Simulation summary

LAK + Landauer transport predicts that the asymmetric 46.4° grain boundary (12 -11 5)/(16 -3 -5) (Σ29) in fcc Cu (remark: the same calculation in r2SCAN missed its lab check) has a specific resistance of 0.185 fΩ m², a mean electron reflection probability (incident from the (12 -11 5) grain) of 17.8 %, a mean electron reflection probability (incident from the (16 -3 -5) grain) of 17.0 % and a Landauer conductance per area of 0.9403 ×10¹⁵ S/m².
PBEsol + Landauer transport predicts that the [11̄0] asymmetric tilt boundary Σ9(771)/(5̄5̄7) of fcc Rh (remark: the same calculation in r2SCAN missed its lab check) has a specific resistance of 0.423 fΩ m², a mean electron reflection probability (incident from the (771) grain) of 49.7 %, a mean electron reflection probability (incident from the (-5-57) grain) of 48.1 % and a Landauer conductance per area of 1.155 ×10¹⁵ S/m².
r²SCAN + Landauer transport predicts that the (110) bcc Mo/(111) fcc Cu junction incorporating 7.8 interfacial C atoms per nm² of contact area (stacking from bottom to top, 11:14 coincidence cell, strain ≤ 1.7%, close-packed rows rotated by 4° from one crystal to the next) (remark: this method missed its lab check on sharp joins of pure metals; an idealized interface; a lower structure may exist) has a specific resistance of 1.20 fΩ m², a mean electron reflection probability (incident from the lower Mo) of 58.4 %, a mean electron reflection probability (incident from the upper Cu) of 57.0 % and a Landauer conductance per area of 0.4799 ×10¹⁵ S/m².
LAK + Landauer transport predicts that the Σ29 (423)[11-2] symmetric tilt grain boundary in fcc Al (remark: the same calculation in r2SCAN missed its lab check) has a specific resistance of 0.449 fΩ m², a mean electron reflection probability of 38.1 % and a Landauer conductance per area of 0.8473 ×10¹⁵ S/m².
r²SCAN + Landauer transport gives the fcc-Ir(111)/bcc-Ta(110) (4 ML)/fcc-Ir(111) junction (bottom-to-top order, 6:5:6 commensurate interface supercell (surface cells per layer), max. strain 0.9%, layer-to-layer twist of close-packed rows 19°, then 19°, top electrode twinned with respect to the bottom one) (remark: this method missed its lab check on sharp joins of pure metals; an idealized interface) a specific resistance of 1.51 fΩ m², a mean electron reflection probability of 74.1 % and a Landauer conductance per area of 0.4912 ×10¹⁵ S/m².
PBEsol + Landauer transport predicts that the hcp Ru(0001) / 4 atomic planes of fcc Rh(111) / hcp Ru(0001) junction (bottom-to-top order, ≤0.4% strain, close-packed directions aligned) (remark: the same calculation in r2SCAN missed its lab check on sharp joins of pure metals; an idealized interface) has a specific resistance of 0.282 fΩ m², a mean electron reflection probability of 32.1 % and a Landauer conductance per area of 1.138 ×10¹⁵ S/m².
PBEsol + Landauer transport gives Cl at 12.7 atoms per nm² sandwiched by CsCl-type RuAl(110) on either side (bottom layer named first, in-plane close-packed directions parallel) (remark: the same calculation in r2SCAN missed its lab check on sharp joins of pure metals; an idealized interface; tunneling, so only an order of magnitude) a specific resistance of 98.2 fΩ m², a mean electron reflection probability of 99.3 % and a Landauer conductance per area of 0.01011 ×10¹⁵ S/m².
LAK + Landauer transport gives the Ni-rich antiphase boundary on (1 1 1) with displacement vector 1/2[1 0 0] in fluorite NiSi2 (remark: the same calculation in r2SCAN missed its lab check on pure metals' clean boundaries) a specific resistance of 0.537 fΩ m², a mean electron reflection probability of 22.9 % and a Landauer conductance per area of 0.4258 ×10¹⁵ S/m².
LAK + Landauer transport predicts that the fcc Cu(111) / Rh2Si-terminated MnP-type RhSi(101) junction (listed from the bottom up, matched at 20:4 surface cells, strained by up to 1.8%, each crystal's close-packed rows turned from the last one's by 10°) (remark: the same calculation in r2SCAN missed its lab check on sharp joins of pure metals; an idealized interface; sensitive to the cell, as the crystal has few channels) has a specific resistance of 5.42 fΩ m², a mean electron reflection probability (incident from the lower Cu) of 89.5 %, a mean electron reflection probability (incident from the upper RhSi) of 37.0 % and a Landauer conductance per area of 0.1168 ×10¹⁵ S/m².
r²SCAN + Landauer transport predicts that the fcc Cu(111) / CsCl-type OsAl(110) junction (listed from the bottom up, matched at 12:5 surface cells, strained by up to 1.7%, each crystal's close-packed rows turned from the last one's by 5°) (remark: this method missed its lab check on sharp joins of pure metals; an idealized interface) has a specific resistance of 1.07 fΩ m², a mean electron reflection probability (incident from the lower Cu) of 52.7 %, a mean electron reflection probability (incident from the upper OsAl) of 60.3 % and a Landauer conductance per area of 0.5271 ×10¹⁵ S/m².
r²SCAN + Landauer transport predicts that the Σ75 (7-51)[11-2] symmetric tilt grain boundary in fcc Ir (remark: this method missed its lab check) has a specific resistance of 0.475 fΩ m², a mean electron reflection probability of 49.1 % and a Landauer conductance per area of 1.033 ×10¹⁵ S/m².
r²SCAN + Landauer transport predicts that the MnP-type NiSi(010) / one sheet of h-BN / MnP-type NiSi(010) junction (bottom-up order, 3:16:3 commensurate surface cells, strain magnitude ≤ 2%, twist of 10° then 10° between successive close-packed rows, sheet zigzag rows taken as its close-packed rows) (remark: this method missed its lab check on sharp joins of pure metals; an idealized interface; a layer is distorted or partly rebuilt; a lower structure may exist) has a specific resistance of 31.6 fΩ m², a mean electron reflection probability of 94.9 % and a Landauer conductance per area of 0.03004 ×10¹⁵ S/m².
PBEsol + Landauer transport predicts that the fcc Cu(111) / Pmmn Cu3Al(100) junction (lowest layer listed first, 4 and 1 surface cells matched, strain within 1.1%, close-packed rows parallel) (remark: the same calculation in r2SCAN missed its lab check on sharp joins of pure metals; an idealized interface) has a specific resistance of 0.265 fΩ m², a mean electron reflection probability (incident from the lower Cu) of 23.7 %, a mean electron reflection probability (incident from the upper Cu3Al) of 21.0 % and a Landauer conductance per area of 0.8429 ×10¹⁵ S/m².
LAK + Landauer transport gives the Σ57 (774)[1-10] symmetric tilt grain boundary in bcc Nb (remark: the same calculation in r2SCAN missed its lab check) a specific resistance of 0.563 fΩ m², a mean electron reflection probability of 50.9 % and a Landauer conductance per area of 0.9032 ×10¹⁵ S/m².
PBEsol + Landauer transport predicts that the (314̄4) boundary between twin-related grains of close-packed hexagonal Hf (remark: the same calculation in r2SCAN missed its lab check) has a specific resistance of 2.27 fΩ m², a mean electron reflection probability of 55.1 % and a Landauer conductance per area of 0.2423 ×10¹⁵ S/m².
PBEsol + Landauer transport gives the (111)-oriented fcc Ag/fcc Ir bimetallic interface (stacking from bottom to top, 12:13 coincidence cell, strain ≤ 1.3%, close-packed rows rotated by 16° from one crystal to the next) (remark: the same calculation in r2SCAN missed its lab check; an idealized interface) a specific resistance of 0.705 fΩ m², a mean electron reflection probability (incident from the lower Ag) of 24.8 %, a mean electron reflection probability (incident from the upper Ir) of 65.7 % and a Landauer conductance per area of 0.6425 ×10¹⁵ S/m².
r²SCAN + Landauer transport gives the Σ59 (3 3 10)[1-10] symmetric tilt grain boundary in bcc Mo (remark: this method missed its lab check; may not be converged) a specific resistance of 0.934 fΩ m², a mean electron reflection probability of 53.4 % and a Landauer conductance per area of 0.5715 ×10¹⁵ S/m².
PBEsol + Landauer transport gives the hcp Ru(0001)/3.5 S atoms per nm²/hcp Ru(0001) junction (bottom layer named first, in-plane close-packed directions parallel) (remark: the same calculation in r2SCAN missed its lab check on sharp joins of pure metals; an idealized interface) a specific resistance of 0.385 fΩ m², a mean electron reflection probability of 39.4 % and a Landauer conductance per area of 1.024 ×10¹⁵ S/m².
PBEsol + spin-orbit coupling + Landauer transport predicts that the Σ43 (335)[1-10] symmetric tilt grain boundary in bcc W (remark: the same calculation in r2SCAN missed its lab check) has a specific resistance of 1.24 fΩ m², a mean electron reflection probability of 49.3 % and a Landauer conductance per area of 0.3977 ×10¹⁵ S/m².
PBEsol + Landauer transport gives the fcc Cu(111) / C54 TiSi2(001) junction (bottom layer first, surface-cell ratio 13:4, at most 2.4% strain, each crystal's close-packed direction rotated by 15° relative to that of the one below, lattice parameters ordered a < b < c) (remark: the same calculation in r2SCAN missed its lab check on sharp joins of pure metals; an idealized interface) a specific resistance of 1.87 fΩ m², a mean electron reflection probability (incident from the lower Cu) of 72.2 %, a mean electron reflection probability (incident from the upper TiSi2) of 43.3 % and a Landauer conductance per area of 0.3084 ×10¹⁵ S/m².
PBEsol + Landauer transport gives the Σ83 (992)[1-10] symmetric tilt grain boundary in bcc Ta (remark: the same calculation in r2SCAN missed its lab check; may depend on the cell's size) a specific resistance of 0.594 fΩ m², a mean electron reflection probability of 51.1 % and a Landauer conductance per area of 0.8603 ×10¹⁵ S/m².
LAK + Landauer transport predicts that the Ni-rich antiphase boundary on (1 1 1) with displacement vector 1/2[1 -1 1] in CsCl-type NiAl (remark: the same calculation in r2SCAN missed its lab check on pure metals' clean boundaries) has a specific resistance of 0.292 fΩ m², a mean electron reflection probability of 23.9 % and a Landauer conductance per area of 0.8197 ×10¹⁵ S/m².
LAK + Landauer transport gives the C11b WSi2(110) / 15.5 O atoms per nm² / C11b WSi2(110) junction (listed from the bottom up, close-packed rows parallel) (remark: the same calculation in r2SCAN missed its lab check on sharp joins of pure metals; an idealized interface; sensitive to the cell, as the crystal has few channels; a lower structure may exist) a specific resistance of 98.5 fΩ m², a mean electron reflection probability of 92.5 % and a Landauer conductance per area of 0.009392 ×10¹⁵ S/m².
PBEsol + Landauer transport predicts that the asymmetric 29° grain boundary (3 -1 0)/(-1 1 0) in δ-Ni2Si (remark: the same calculation in r2SCAN missed its lab check on pure metals' clean boundaries; may depend on the cell's size; a form of nearly equal energy has another resistance; may not be converged) has a specific resistance of 2.24 fΩ m², a mean electron reflection probability (incident from the (3 -1 0) grain) of 59.3 %, a mean electron reflection probability (incident from the (-1 1 0) grain) of 61.0 % and a Landauer conductance per area of 0.2687 ×10¹⁵ S/m².
LAK + Landauer transport gives the Rh-rich antiphase boundary formed on (1 1 1) between domains of CsCl-type RhAl displaced by 1/2[1 1̄ 1] (remark: the same calculation in r2SCAN missed its lab check on pure metals' clean boundaries; may not be converged) a specific resistance of 1.45 fΩ m², a mean electron reflection probability of 37.1 % and a Landauer conductance per area of 0.2553 ×10¹⁵ S/m².
PBEsol + Landauer transport gives the asymmetric 48.2° grain boundary (5 -7 1)/(-1 -1 1) (Σ15) in fluorite PtAl2 (remark: the same calculation in r2SCAN missed its lab check on pure metals' clean boundaries; a form of nearly equal energy has another resistance) a specific resistance of 0.987 fΩ m², a mean electron reflection probability (incident from the (5 -7 1) grain) of 46.8 %, a mean electron reflection probability (incident from the (-1 -1 1) grain) of 48.1 % and a Landauer conductance per area of 0.4809 ×10¹⁵ S/m².
PBEsol + spin-orbit coupling + Landauer transport gives the Σ3 (111)[1-10] symmetric tilt grain boundary (coherent twin) in fcc Au (remark: the same calculation in r2SCAN missed its lab check) a specific resistance of 0.0536 fΩ m², a mean electron reflection probability of 4.30 % and a Landauer conductance per area of 0.8022 ×10¹⁵ S/m².
r²SCAN + Landauer transport gives the Ir2Si-terminated MnP-type IrSi(101) / 7.3 Cl atoms per nm² / Ir2Si-terminated MnP-type IrSi(101) junction (layers listed bottom-up, with close-packed rows aligned and the two leads in twin orientation) (remark: this method missed its lab check on sharp joins of pure metals; an idealized interface; may not be converged) a specific resistance of 8.28 fΩ m², a mean electron reflection probability of 67.1 % and a Landauer conductance per area of 0.08104 ×10¹⁵ S/m².
LAK + Landauer transport gives the (30-31) twin boundary in WC-type WC (remark: the same calculation in r2SCAN missed its lab check on pure metals' clean boundaries) a specific resistance of 27.3 fΩ m², a mean electron reflection probability of 84.9 % and a Landauer conductance per area of 0.03110 ×10¹⁵ S/m².
r²SCAN + Landauer transport predicts that the asymmetric 53° grain boundary (-3 -15 1)/(-1 -15 3) in C49 ZrSi2 (remark: this method missed its lab check on pure metals' clean boundaries; a lower structure may exist) has a specific resistance of 5.51 fΩ m², a mean electron reflection probability (incident from the (-3 -15 1) grain) of 60.2 %, a mean electron reflection probability (incident from the (-1 -15 3) grain) of 62.1 % and a Landauer conductance per area of 0.1110 ×10¹⁵ S/m².
LAK + Landauer transport predicts that the hcp Ru(0001) / Ti-terminated C49 TiSi2(010) junction (listed from the bottom up, matched at 12:6 surface cells, strained by up to 1.8%, each crystal's close-packed rows turned from the last one's by 14°) (remark: the same calculation in r2SCAN missed its lab check on sharp joins of pure metals; an idealized interface) has a specific resistance of 7.27 fΩ m², a mean electron reflection probability (incident from the lower Ru) of 94.0 %, a mean electron reflection probability (incident from the upper TiSi2) of 52.6 % and a Landauer conductance per area of 0.1009 ×10¹⁵ S/m².
LAK + Landauer transport predicts that the C40 TaSi2(0001) / 4 atomic planes of hcp Ru(0001) / C40 TaSi2(0001) junction (layers bottom-up, 1:3:1 surface cells, max. strain 1.3%, close-packed directions parallel) (remark: the same calculation in r2SCAN missed its lab check on sharp joins of pure metals; an idealized interface; a lower structure may exist) has a specific resistance of 4.75 fΩ m², a mean electron reflection probability of 61.6 % and a Landauer conductance per area of 0.1297 ×10¹⁵ S/m².